Calculated properties

amorphous In-Ga-Zn oxide (In:Ga:Zn = 1:4:1), O atom (of those within 4 Å) whose 1s level changes most at an O vacancy (charge 0) by r2SCAN with half a core hole (remark: such values missed their lab check; a learned potential made the glass; some sites may ionize in a larger cell; some sites include a lasting rearrangement of the glass) → 1σ(ΔE_centroid) for O K-edge absorption over 32 sites 0.24 eV, ΔE_centroid(O K-edge), defect minus pristine at the same atom, mean of 8 sites bonded to 3 Ga -0.02 eV, defect-induced shift of the O K-edge XANES centroid for the same atom (mean of the 8 sites with 1 In + 2 Ga coordination) -0.29 eV, mean change in the first moment of the O K-edge absorption spectrum of each atom on introducing the defect, over the 3 O atoms bonded to 1 In, 1 Ga and 1 Zn -0.03 eV
InGaZnO4 quenched into the amorphous state at 270 K ps⁻¹, O atom (of those within 4 Å) whose 1s level changes most at an O vacancy (charge 0) by LAK with a full core hole on r2SCAN geometries (remark: such values missed their lab check; a learned potential made the glass; some sites may ionize in a larger cell; some sites aren't minima in HSE06; some sites include a lasting rearrangement of the glass) → 1σ(ΔE_centroid) for O K-edge absorption over 32 sites 0.20 eV, defect-induced shift of the O K-edge XANES centroid for the same atom (mean of the 3 sites with 2 Ga + 1 Zn coordination) 0.13 eV, mean change in the first moment of the O K-edge absorption spectrum of each atom on introducing the defect, over the 3 O atoms bonded to 2 In, 1 Ga and 1 Zn 0.02 eV, defect-induced shift of the O K-edge XANES centroid for the same atom (mean of the 3 sites with 2 In + 2 Zn coordination) 0.00 eV, ΔE_centroid(O K-edge), defect minus pristine at the same atom, mean of 4 sites bonded to 3 In -0.05 eV, mean change in the first moment of the O K-edge absorption spectrum of each atom on introducing the defect, over the 3 O atoms bonded to 1 In, 1 Ga and 1 Zn -0.07 eV